With MS-PBEl, we obtain for HgCaBr₂ in No. 166 a hole mass (harmonic mean over directions) of 1.749 m_e.
Calculations on the (112̄0) surface of NiRuSrO₆ in No. 149 (5.0 Å thick film) with LDA+SOC yield a magnetic moment of 0.44 μB/atom.
Calculations on the (112̄0) surface of Zn₂AgSc₄Mg in No. 166 (9.6 Å thick film) with r2SCAN+SOC (remark: doubtful: it includes the strain energy of another functional's geometry) yield a surface energy of 1.32 J/m2.
With DFT-r2SCAN, we obtain for the (100) surface of SnAu₃In in No. 59 (11.1 Å thick film) a mean distance to the nearest neighbour of 2.781 Å, a distance between the film's outermost nuclei of 10.19 Å and a shortest distance between two atoms of 2.744 Å.